With ωB97X-D3(BJ), we obtain for gaseous GeI4⁺ (doublet, rearranged, cation of: germanium tetraiodide) a shortest d(Ge–I) of 2.418 Å.